At the r²SCAN level, the Ti-Ge pair (TiZr–GeZr) in monoclinic zirconia in P21/c (charge state 0) (remark: such values missed their lab check) shows a defect-induced change in the 1s binding energy of one oxygen atom 1.2 Å from the center of the defect (initial-state model, relative to the perfect crystal) of 0.02 eV, an initial-state contribution to the O 1s XPS binding-energy shift from the pristine crystal, averaged over 2 atoms 2.1 Å from the defect centre of 0.23 eV, a defect-induced change in the 1s binding energy of one oxygen atom 2.3 Å from the center of the defect (initial-state model, relative to the perfect crystal) of 0.19 eV, a defect-induced change in the 1s binding energy of one oxygen atom 2.7 Å from the center of the defect (initial-state model, relative to the perfect crystal) of -0.08 eV, an O 1s binding energy shift from the defect-free crystal in the initial-state approximation, for one atom 2.9 Å from the defect centre (lower value of 2 site types at this distance) of -0.12 eV and an O 1s BE shift vs. defect-free bulk in the initial-state approximation (single atom 2.9 Å from the defect centre, higher-valued of 2 environments at this distance) of 0.06 eV.
At the r²SCAN level, the vacancy-Y pair (VO–YHf) in monoclinic hafnium oxide (charge state -1, at the O site coordinated by 3 Hf at 2.04–2.14 Å) (remark: such values missed their lab check) shows a defect-induced change in the 1s binding energy of one oxygen atom 2.2 Å from the center of the defect (initial-state model, relative to the perfect crystal) of -0.42 eV, a defect-induced change in the 1s binding energy of one oxygen atom 2.4 Å from the center of the defect (initial-state model, relative to the perfect crystal) of -0.60 eV, a defect-induced change in the 1s binding energy of one oxygen atom 2.5 Å from the center of the defect (initial-state model, relative to the perfect crystal) of -0.42 eV, a defect-induced change in the 1s binding energy of one oxygen atom 2.6 Å from the center of the defect (initial-state model, relative to the perfect crystal) of -0.34 eV, a defect-induced change in the 1s binding energy of one oxygen atom 2.9 Å from the center of the defect (initial-state model, relative to the perfect crystal) of -0.02 eV and a defect-induced change in the 1s binding energy of one oxygen atom 3.1 Å from the center of the defect (initial-state model, relative to the perfect crystal) of -0.09 eV.
According to r²SCAN, Br on the O site (BrO) in monoclinic gallium oxide (charge state +1, at the O site coordinated by 3 Ga at 1.84–1.94 Å) (remark: such values missed their lab check) has an initial-state contribution to the O 1s XPS binding-energy shift from the pristine crystal, averaged over 2 atoms 2.8 Å from the defect centre of 0.20 eV, an initial-state contribution to the O 1s XPS binding-energy shift from the pristine crystal, averaged over 2 atoms 2.9 Å from the defect centre of 0.35 eV, an O 1s binding energy shift from the defect-free crystal in the initial-state approximation, for one atom 3.0 Å from the defect centre (lower value of 2 site types at this distance) of 0.49 eV, an O 1s BE shift vs. defect-free bulk in the initial-state approximation (single atom 3.0 Å from the defect centre, higher-valued of 2 environments at this distance) of 0.61 eV, an O 1s BE(defective) − BE(pristine), initial state only, 2-atom mean for the lower-valued of 2 kinds of site at 3.1 Å from the defect centre of 0.34 eV and a mean O 1s BE shift vs. defect-free bulk in the initial-state approximation (2 atoms 3.1 Å from the defect centre, higher-valued of 2 groups at this distance) of 0.55 eV.